HfCo4Ge6 (hafnium cobalt germanide) (space group I-42m), (001) surface, film thickness 8.5 Å | r2SCAN | calculated band gap: 0.00 eV
La3Au2As4 (lanthanum gold arsenide), film with its surfaces parallel to the (010) planes, ca. 8 Å thick, in the ordered crystal's own setting | HSE06 | calculated band gap: 0.00 eV
Ca2Ag2Te2ICl (space group C2/m) | r²SCAN+D3(BJ) | calculated band gap: 2.28 eV
BaSrRhGe (barium strontium rhodium germanide) (space group R3m) | HSE06 | calculated band gap: 0.00 eV
Si2GeSn(100) surface (space group P2/m), 20.0 Å slab, dangling bonds saturated with H | PBEsol | calculated band gap: 0.00 eV
Mg3AuAg2 (space group P4/mmm), (101) surface, 9.3 Å film | mBEEF | calculated band gap: 0.00 eV
Sr2AuN (strontium gold nitride) (space group P2_1/m), (110) surface, film thickness 8.9 Å | r2SCAN | calculated band gap: 0.37 eV
Fe2Pd8Au intermetallic, film with its surfaces parallel to the (001) planes, film thickness ~12 Å, plane indexed on the ordered lattice, Cu replacing the outermost Pd atoms | HSE06 | calculated band gap: 0.00 eV
SrFeCoSi2 (strontium iron cobalt silicide), film with its surfaces parallel to the (100) planes, ≈12-Å-thick layer | PBEsol | calculated band gap: 0.00 eV
CaMgBi intermetallic (space group I4/mmm), (100) surface, film thickness 4.5 Å | HSEsol | calculated band gap: 0.50 eV
BaGa intermetallic (space group I4/mmm), (100) surface, film thickness 11.0 Å | HSE06 | calculated band gap: 0.00 eV
Rb2PdP2 (space group Cmcm) | HSEsol | calculated band gap: 1.86 eV
Co2Ag intermetallic (space group P-3m1), (10-10) surface, film thickness 4.5 Å | HISS | calculated band gap: 0.00 eV
TiCo4Ni4 intermetallic (space group I4/mmm) | PBEsol | calculated band gap: 0.00 eV
MgPSe3 (space group R-3), free-standing 2D crystal, 1L | r²SCAN+rVV10 | calculated band gap: 2.50 eV
LaPdSn intermetallic (space group Pnma), (001) surface, film thickness 7.9 Å | PBEsol | calculated band gap: 0.00 eV
Ag5Cu intermetallic (space group Amm2), (010) surface, film thickness 7.0 Å | HSE12 | calculated band gap: 0.00 eV
RuCuAl2 intermetallic (space group Fm-3m) | PBEsol | calculated band gap: 0.00 eV
TiMo intermetallic (space group Pmmn), (010) surface, film thickness 6.7 Å | HSE06 | calculated band gap: 0.00 eV
IrPt8 intermetallic (space group I4/mmm), (110) surface, film thickness 17.6 Å | HSE06 | calculated band gap: 0.00 eV
Ba2TiS3Se(010) surface (space group Immm), film thickness 9.8 Å | HISS | calculated band gap: 1.55 eV
CsNaCuP (cesium sodium copper phosphide) (space group P2_1/m) | PBEsol | calculated band gap: 0.63 eV
Cu2Sb3 (copper antimonide) (space group R-3c), (11-20) surface, film thickness 14.0 Å | HSE06 | calculated band gap: 0.00 eV
Rh2Si (rhodium silicide) (space group Pnma), (100) surface, film thickness 10.7 Å | HSEsol | calculated band gap: 0.00 eV
Sc2ZrNiCu2AlGa2 (space group Amm2) | r2SCAN | calculated band gap: 0.00 eV
Zr2N2O(001) surface (space group C2/m), film thickness 12.2 Å | HSE06 | calculated band gap: 3.07 eV
Ti3TaSn2 intermetallic (space group P-3m1), (10-10) surface, film thickness 12.1 Å | r2SCAN | calculated band gap: 0.00 eV
Cd3Hg2Se2Te3 (space group Cm) | AM05 (remark: doubtful: the gap is so narrow that the bands may be crossed or inverted) | calculated band gap: 0.04 eV
LaRuIrAs2 (space group I-4m2) | HISS | calculated band gap: 0.00 eV
Hf5TiPdSb (space group Pmm2) | HISS | calculated band gap: 0.00 eV
Ti2WAl intermetallic (space group P4/mmm), (110) surface, film thickness 6.8 Å | r2SCAN | calculated band gap: 0.00 eV
BaSrTiMnSe6 (space group P3m1) | HSE06 | calculated band gap: 0.00 eV